First-principles data

crystal, symmetry, theory, result
tetragonal BaLa2Zn3, No. 123, r2SCAN, calculated band-gap energy 0.00 eV
rhombohedral LaCr4Se8, No. 166, r2SCAN, rigidity modulus 23.5 GPa; modulus of elasticity in tension 60.8 GPa; transverse contraction ratio 0.29; mass per unit volume 5.10 g cm⁻³; incompressibility K 46.8 GPa; universal anisotropy factor A_U 0.96
tetragonal La2MgIn5, No. 139, r2SCAN, occupation n_5d per La atom 2.6; barycentre of the filled part of the La 5d band referenced to the Fermi energy -1.88 eV; occupation n_4f per La atom 0.1; barycentre of the filled part of the La 4f band referenced to the Fermi energy -1.28 eV; occupation n_5s per In atom 1.2; barycentre of the filled part of the In 5s band referenced to the Fermi energy -5.20 eV
monoclinic NaYSn2Br8, No. 10, r2SCAN+rVV10 shifted to the HSE06 gap, "n (E ∥ b, λ = 589 nm) 2.18; real part of the refractive index at 589 nm with the electric field 32° off the a axis 2.18; refractive index at 589 nm at 33° to the c axis 2.22"